decomposition of surface-bound BH<sub>3</sub> to surface-bound BH<sub>2</sub> and hydrogen adatom on Mo(321) by r2SCAN+rVV10//rev-vdW-DF2 (remark: the same calculation in rev-vdW-DF2 missed its lab check) => forward activation barrier from the adsorbed reactant 0.03 eV, transition-state level on the energy profile, with the gas-phase reactant as zero -3.09 eV
formation of CH<sub>3</sub>CH<sub>2</sub>O* and H* from CH<sub>3</sub>CH<sub>2</sub>OH* on the Ru(0001) slab with Cp preadsorbed at a surface density of 1.9 nm⁻², slab cell with a surface area of 1.59 nm² by RPBE//rev-vdW-DF2 (remark: the reactant is unbound in this method, so this means little) => forward activation barrier from the adsorbed reactant 0.57 eV